Computed values

- clean InAs(110), etch step *AsH + HF(g) → F (on 1 In) + *AsH-H (HF splitting its H-F bond; once the site has reacted with 1 HF), in-plane cell area of 1.57 nm²: r2SCAN+rVV10 (remark: the saddle covers only a later part of the step; charges from the smooth valence density) overall Bader (AIM) charge on the atoms of gas-phase origin at the TS geometry -0.52 e
- bare monoclinic HfO2(-111), reaction InMe3 → InMe2* + Me* (dissociative adsorption), 1.31 nm² cell: r2SCAN+rVV10 (remark: charges from the smooth valence density) total Bader charge of the incoming gas-phase atoms with the products adsorbed 0.13 e